1. AlBNAs (space group P-6m2): PBE+D3 (remark: doubtful) hole effective mass (harmonic mean over directions) 1.078 m0
2. Cd2Ti2P3Cl3 (space group C2/m): PBE+D3(BJ) hole effective mass (harmonic mean over directions) 0.741 m0, modulus of rigidity (Hill average) 17.10 GPa, E<sub>Hill</sub> 44.61 GPa, Poisson's ratio from the Hill-averaged bulk and shear moduli 0.304
3. ordered Ge<sub>1.5</sub>Si<sub>1.5</sub>N<sub>4</sub> (space group Pm), uniaxial strain ∥ [001]: +2%, transverse dimensions constant: DFT (PBE) (remark: doubtful) hole effective mass (harmonic mean over directions) 1.596 m0, ΔE vs. the undeformed cell 4.637 meV atom⁻¹
4. W<sub>2</sub>InCuO<sub>8</sub> (space group P2), uniaxial strain ∥ [001]: +1%: DFT (PBEsol) (remark: doubtful) hole effective mass (harmonic mean over directions) 2.696 m0, uniaxial stress (tension positive) 1.656 GPa